* a-SiO₂ slab carrying 1.4 free OH per nm² of surface, etch step (*O)Si(OH)3 + H2O(g) + H2O(g) → *OH + H2O(g) + Si(OH)4(g) (H2O breaking the last Si-O back bond, with a second H2O as the proton's relay; once the site has reacted with 2 H2O), at the Si that starts bonded to O at 1.62, O at 1.63, O at 1.63 and O at 1.64 Å, whose 1.64 Å bond breaks, 1.45 nm² cell: r²SCAN+rVV10 (remark: one patch of a glass that a learned potential made; one site of one small amorphous model; the surface is metastable, as it has a lower form) barrier ZPE correction (referenced to the adsorbed initial state) -0.06 eV, ZPE correction to ETS (referenced to the separated reactants) 0.18 eV, vibrational zero-point term in the energy of co-adsorption of both unreacted molecules 0.24 eV, ΔE_ZPE (separated reactants → separated products) 0.01 eV
* Ge(110) covered by 1 ML H (one per top Ge atom), etch step Br2(g) → Br (on a further H) + Br (on the site's own Ge and its neighbour Ge), with the surface's Ge-Ge (the named bond) and Ge-Ge and Ge-H parted, which frees HBr (the first reaction of Br2 near the Ge-Ge back bond of (*Ge)(*GeH)GeBr2; once the site has reacted with 1 HBr), 1.36 nm² cell: r²SCAN+rVV10 ZPE correction to Ea (from the adsorbed state) -0.01 eV, ZPE(TS) − ZPE(separated reactants) 0.00 eV, zero-point energy contribution to the adsorption energy prior to reaction 0.01 eV, zero-point correction to ΔEr, infinitely separated reactants to product 0.02 eV